Simulation summary

Nb₃VP₄ (No. 156) by DFT (PBEsol) -> theoretical density 6.202 g/cm³, average nearest-neighbor distance ⟨dNN⟩ 2.445 Å, a 3.421 Å, unit-cell edge length c 11.98 Å, average nearest-neighbor distance at the 6-coordinate Nb site 2.515 Å
CuAl2-type Ta₂Ni, +3% biaxial (001) strain at constant perpendicular cell length by PET-MAD-S 1.6 (machine-learned potential) -> wavenumber of the lowest-lying optical phonon at the Brillouin zone centre (negative if imaginary) 90.17 cm^-1
YOH (R-3m) by MACE-MPA-0 (machine-learned potential) -> volume 12.8 Å³/atom
Mg₂SeTe (No. 123) by DFT (PBEsol) -> second-order elastic constant C33 113.2 GPa, second-order elastic constant C44 34.53 GPa, Poisson's ratio (Hill) 0.228, longitudinal acoustic velocity (polycrystalline average) 4.814 km/s, polycrystalline transverse sound velocity 2.859 km/s, Debye temperature derived from elastic moduli 330.8 K
Ga₄Se₃S₅ (No. 1), biaxially strained by -1.2% in the (001) plane by HSE06 hybrid DFT -> calculated lowest direct bandgap 1.967 eV
phosphorus trichloride (No. 173) by rVV10 -> Voigt–Reuss–Hill shear modulus 4.18 GPa, VRH Young's modulus 10.93 GPa, second-order elastic constant C11 15.10 GPa, second-order elastic constant C12 5.50 GPa, second-order elastic constant C13 8.29 GPa
NaLi₂AgI₄ (No. 121) by r2SCAN meta-GGA -> a 6.626 Å, unit-cell edge length c 13.21 Å, theoretical density 3.737 g/cm³, average nearest-neighbor distance ⟨dNN⟩ 2.831 Å
rhombohedral Sb (R-3m), +0.5% biaxial strain in the (11-20) plane by DFT (PBEsol) -> total energy per atom referenced to zero strain 0.339 meV atom⁻¹, avg. in-plane stress (+ = tension) 0.417 GPa
Sc2CuAgSn2S6 (Cm), +2% uniaxial strain along [100] by CAM-B3LYP -> calculated lowest direct bandgap 4.831 eV
CrNi₅ (No. 216) by r2SCAN+rVV10 (remark: not the ground state) -> electronic density of states near the Fermi level (within about 0.2 eV) 1.323 states/eV per atom, spin polarisation in the vicinity of the Fermi level -32.22 %, largest single-site spin moment (m_max) 3.302 Bohr magnetons
CuNiO₂ (No. 12), biaxially strained by -1% in the (001) plane by r2SCAN meta-GGA (remark: doubtful) -> volume 9.4 Å³/atom
Sc4MoWN8 (F222) by HSE06 hybrid DFT -> average nearest-neighbor distance around Mo (CN = 4) 1.835 Å
GdPb3 (R-3m) by HISS -> calculated electronic band gap 0.00 eV
Zr₄InGeN₂ (No. 187) by DFT (PBEsol) -> formation energy per atom -1.27 eV per atom
Hf₂Mn (No. 139) by HSE06 hybrid DFT -> volume 18.2 Å³/atom
Al₂PSb (No. 26), pressurized to 4 GPa by DD-RSH-CAM -> calculated electronic band gap 1.37 eV
Mg₂HfO₄ (No. 12), biaxially strained by -2.25% in the (100) plane by r2SCAN meta-GGA -> wavenumber of the lowest-lying optical phonon at the Brillouin zone centre (negative if imaginary) 148.7 cm^-1, average electronic part of the relative permittivity 3.203, long-wavelength index of refraction (isotropic average) 1.790
Cu₂GaAlSe₃S (No. 1) by PET-OMat-S (machine-learned potential) -> Voigt–Reuss–Hill shear modulus 29.46 GPa, VRH Young's modulus 76.90 GPa, highest zone-center phonon frequency of the computed cell 391.4 cm^-1, energy relative to the composition-weighted average of Cu₂GaAlSe₄ and Cu₂GaAlS₄ in their I4̄ forms 3.628 meV atom⁻¹, Poisson's ratio (Hill) 0.305, longitudinal acoustic velocity (polycrystalline average) 4.694 km/s
Ca₂AgAl₇ (No. 99) by r2SCAN+SOC -> electronic density of states near the Fermi level (within about 0.2 eV) 0.213 states/eV per atom
In2Ga2AlAs5 (I-4m2) by HISS -> calculated electronic band gap 1.54 eV
Cu₃BS₄ (No. 121) by DFT-LDA -> formation energy per atom -0.49 eV per atom
KBe₂BO₃F₂ (No. 155), biaxially strained by -2.25% in the (101̄0) plane by rMS-RPBEl -> total energy per atom referenced to zero strain 5.725 meV atom⁻¹, avg. in-plane stress (+ = tension) -2.818 GPa
Ba2InO3F (P4/nmm), +1% biaxial strain in the (001) plane by r2SCAN meta-GGA -> out-of-plane strain normal to (001) -0.941 %
Hf₂TaSe₃Te₃ (No. 156) by r2SCAN+D3(BJ) -> a 3.754 Å, unit-cell edge length c 19.61 Å, theoretical density 8.030 g/cm³, average nearest-neighbor distance ⟨dNN⟩ 2.735 Å, minimum first-shell distance around Se 2.627 Å, distance from Se to its farthest first-shell neighbor 2.671 Å